Within HSE06-D3(BJ)//r²SCAN+rVV10 with a ωB97M-V cluster correction, the etch step (*Si)3Si• + FNO(g) → (*Si)3SiF + NO(g) (the dangling bond taking F from FNO) on (111) surface of silicon with every outermost atom terminated by a single hydrogen atom (computational cell spanning 1.15 nm² in the surface plane) (remark: not checked against measurements) is found to have an E_ads = E(surface + reactant) − E(surface) − E(reactant) of -1.14 eV.